{"formula": "In3Ga3AlSb7", "sg": "P1, triclinic", "case": "neutral Al_In (site 1 of 3), 28-atom cell, from the pure elements", "xc": "PET-OMAD-S (machine-learned potential)", "E_form [eV]": -0.08}
{"formula": "C14 Be2W", "sg": "P63/mmc", "case": "neutral Be vacancy (site 1 of 2), 36-atom cell", "xc": "r²SCAN", "average outward movement of the atoms coordinating the defect site [Å]": 0.000, "largest host-atom relaxation distance [Å]": 0.012}